DFT results

formula & space group & method & result \\
\hline
VW8 & I4/mmm & SevenNet-0 (machine-learned potential) & c44 25.78 GPa; VRH Poisson's ratio 0.447; aggregate compressional wave velocity VP 4.426 km s⁻¹; vt (polycrystal) 1.368 km s⁻¹; elastic Debye temperature θD 184.3 K \\
Sn6C5Si5 & P3m1 & MACE-MPA-0 (machine-learned potential) & bulk modulus B0 95 GPa \\